{"formula": "amorphous SiO2 with 4.1 OH per 100 Å² of surface", "case": "reaction O-[C5H10F3Si]* + HfCl4 → O-HfCl3* + [C5H10F3Si]Cl at a full inhibitor layer of (dimethylamino)dimethyl(3,3,3-trifluoropropyl)silane (bound by SiMe2(C2H4CF3)(NMe2) + H* → SiC5H10F3* + C2H7N; 2.1 per nm²), 1.45 nm² cell", "xc": "r2SCAN+rVV10", "remark": "one patch of a glass that a learned potential made; the slab has a lower form", "Bader charge of the reacting O atom at the transition state [e]": -1.58, "Bader charge of the reacting Si atom at the transition state [e]": 2.91, "Bader charge of the reacting Hf atom at the transition state [e]": 2.53, "Bader charge of the reacting Cl atom at the transition state [e]": -0.70}